{"formula": "SrZnF₄ (101)/hexagonal MoS₂ (0001) interface", "xc": "r²SCAN+rVV10 with HSE06 band edges", "valence band offset ΔEv (positive if lower in the substrate) [eV]": -3.26, "conduction band offset ΔEc (positive if lower in the substrate) [eV]": 2.95}